Simulation summary

compound	space group	method	incompressibility [GPa]
rhombohedral Co<sub>3</sub>Sn<sub>3</sub>Ge<sub>3</sub>IrTe<sub>6</sub>	R-3	r2SCAN	85
triclinic Hf<sub>3</sub>V<sub>4</sub>O<sub>16</sub> (hafnium vanadium oxide)	P-1	r2SCAN+U	149